Calculated properties

At the r²SCAN+rVV10 level, NiHf4Te3 (space group P4/nmm) shows a mass per unit volume of 10.31 g/cm^3, a signed distance to the hull of all other phases (positive above) of 129 meV atom⁻¹, an E_coh per atom of 5.50 eV/atom and an electronic density of states at the Fermi level N(E_F) of 0.40 per eV per atom. At the r²SCAN+rVV10 level, K₄Ti₉Sb₆Te₆ (space group Pm, no. 6) shows a mass per unit volume of 5.11 g/cm^3, a signed distance to the hull of all other phases (positive above) of 93 meV atom⁻¹, an E_coh per atom of 3.93 eV/atom and an electronic density of states at the Fermi level N(E_F) of 0.30 per eV per atom. According to HSE, SrIn2As2 (space group P63/mmc) has a calculated electronic band gap of 0.19 eV. According to r²SCAN+rVV10, CsRbSc₂O₄(101̄) (space group Pc, no. 7) has a surface formation energy of 0.92 J m⁻².